Computed values

With r²SCAN+rVV10, we obtain for the reaction Me* → CH2* + H* (ligand's decomposition on a metal; following CH4 → Me* + H) on adsorbate-free Al(111) (lateral cell area of 1.10 nm²) a R(C-H) in the transition-state geometry, bond broken of 1.69 Å and a lower bound on the imaginary vibrational wavenumber of the transition state of 1297 1/cm.